First-principles data

At the r2SCAN+U+rVV10 level, monoclinic MgInVCl₆ (C2, no. 5) shows a mean Bader charge on magnesium atoms of 1.74 e, a mean Bader charge on indium atoms of 0.88 e, a mean Bader charge on vanadium atoms of 1.77 e and a mean Bader charge on chlorine atoms of -0.73 e. At the r2SCAN level, V2MnRh (P4/mmm) shows a mean Bader charge on vanadium atoms of 0.85 e, a mean Bader charge on manganese atoms of -0.51 e and a mean Bader charge on rhodium atoms of -1.20 e. At the r2SCAN level, tetragonal Ba₈Ag₅Au (I-4, no. 82) shows a mean Bader charge on barium atoms of 1.08 e, a mean Bader charge on silver atoms of -1.41 e and a mean Bader charge on gold atoms of -1.62 e. According to r2SCAN, orthorhombic Sr₂MgNi₂ (Immm, no. 71) has a mean Bader charge on strontium atoms of 1.17 e, a mean Bader charge on magnesium atoms of 0.91 e and a mean Bader charge on nickel atoms of -1.63 e. At the r2SCAN+rVV10 level, triclinic Ba₂₀As₁₁ (P-1, no. 2) shows a mean Bader charge on barium atoms of 1.13 e and a mean Bader charge on arsenic atoms of -2.02 e. According to r2SCAN, orthorhombic Sc₆IrGa₅ (Cmmm, no. 65) has a mean Bader charge on scandium atoms of 1.45 e, a mean Bader charge on iridium atoms of -2.35 e and a mean Bader charge on gallium atoms of -1.27 e. According to r2SCAN, trigonal Ba₃Gd₂IrO₉ (P-3m1, no. 164) has a mean Bader charge on barium atoms of 1.59 e, a mean Bader charge on gadolinium atoms of 2.09 e, a mean Bader charge on iridium atoms of 2.30 e and a mean Bader charge on oxygen atoms of -1.25 e. According to r2SCAN+U, triclinic Zn₂Fe(PO₄)₂ (P-1, no. 2) has a mean Bader charge on zinc atoms of 1.41 e, a mean Bader charge on iron atoms of 1.58 e, a mean Bader charge on phosphorus atoms of 3.88 e and a mean Bader charge on oxygen atoms of -1.52 e. At the r2SCAN+rVV10 level, monoclinic C₁₀H₁₄N₄O₂ (Cc, no. 9) shows a mean Bader charge on carbon atoms of 0.36 e, a mean Bader charge on hydrogen atoms of 0.15 e, a mean Bader charge on oxygen atoms of -1.24 e and a mean Bader charge on nitrogen atoms of -0.82 e. At the r2SCAN level, tetragonal ScV₂Pd₉ (P4/mmm, no. 123) shows a mean Bader charge on scandium atoms of 1.66 e, a mean Bader charge on vanadium atoms of 1.28 e and a mean Bader charge on palladium atoms of -0.47 e. At the r2SCAN+rVV10 level, Ca2In3PaTe6 (C2/m) shows a mean Bader charge on calcium atoms of 1.46 e, a mean Bader charge on indium atoms of 0.56 e, a mean Bader charge on protactinium atoms of 1.86 e and a mean Bader charge on tellurium atoms of -1.07 e. At the r2SCAN level, tetragonal Rb₂Mg₅Pb₃ (I4/mmm, no. 139) shows a mean Bader charge on rubidium atoms of 0.70 e, a mean Bader charge on magnesium atoms of 1.35 e and a mean Bader charge on lead atoms of -2.71 e. According to r2SCAN, tetragonal Fe₂NiAu (P4/mmm, no. 123) has a mean Bader charge on iron atoms of 0.50 e, a mean Bader charge on nickel atoms of -0.03 e and a mean Bader charge on gold atoms of -0.97 e. According to r2SCAN+rVV10, cubic ordered Ga₀.₂₅Al₀.₇₅Sb (P-43m, no. 215) has a mean Bader charge on gallium atoms of 0.40 e, a mean Bader charge on aluminum atoms of 1.81 e and a mean Bader charge on antimony atoms of -1.46 e. At the r2SCAN level, hexagonal Y₃MnAl₃Si₂ (P-62m, no. 189) shows a mean Bader charge on yttrium atoms of 1.54 e, a mean Bader charge on manganese atoms of -1.27 e, a mean Bader charge on aluminum atoms of 0.44 e and a mean Bader charge on silicon atoms of -2.33 e. According to r2SCAN, triclinic Cu₁₃Ge₂ (P-1, no. 2) has a mean Bader charge on copper atoms of 0.01 e and a mean Bader charge on germanium atoms of -0.07 e. At the r2SCAN level, LaUS3 (Pnma) shows a mean Bader charge on lanthanum atoms of 1.86 e, a mean Bader charge on uranium atoms of 1.96 e and a mean Bader charge on sulfur atoms of -1.27 e. At the r2SCAN level, orthorhombic ordered YGa₀.₇₅Al₀.₂₅ (Pmm2, no. 25) shows a mean Bader charge on yttrium atoms of 1.55 e, a mean Bader charge on gallium atoms of -1.78 e and a mean Bader charge on aluminum atoms of -0.87 e. At the r2SCAN level, SrCaGaGeN (P21/m) shows a mean Bader charge on strontium atoms of 1.42 e, a mean Bader charge on calcium atoms of 1.44 e, a mean Bader charge on gallium atoms of 0.30 e, a mean Bader charge on germanium atoms of -1.34 e and a mean Bader charge on nitrogen atoms of -1.83 e. At the r2SCAN+rVV10 level, RbMgScCl6 (P-31c) shows a mean Bader charge on rubidium atoms of 0.89 e, a mean Bader charge on magnesium atoms of 1.74 e, a mean Bader charge on scandium atoms of 2.03 e and a mean Bader charge on chlorine atoms of -0.78 e. According to r2SCAN, Mg2In5Ga2 (P-1) has a mean Bader charge on magnesium atoms of 1.46 e, a mean Bader charge on indium atoms of -0.26 e and a mean Bader charge on gallium atoms of -0.80 e. According to r2SCAN+U, trigonal BaSrCoF₆ (P-31c, no. 163) has a mean Bader charge on barium atoms of 1.75 e, a mean Bader charge on strontium atoms of 1.71 e, a mean Bader charge on cobalt atoms of 1.54 e and a mean Bader charge on fluorine atoms of -0.83 e. At the r2SCAN level, tetragonal CaCu₂SiSe₄ (I-42m, no. 121) shows a mean Bader charge on calcium atoms of 1.53 e, a mean Bader charge on copper atoms of 0.40 e, a mean Bader charge on silicon atoms of 2.20 e and a mean Bader charge on selenium atoms of -1.13 e. At the r2SCAN level, V6ReOs (P4/mmm) shows a mean Bader charge on vanadium atoms of 0.70 e, a mean Bader charge on rhenium atoms of -1.96 e and a mean Bader charge on osmium atoms of -2.24 e.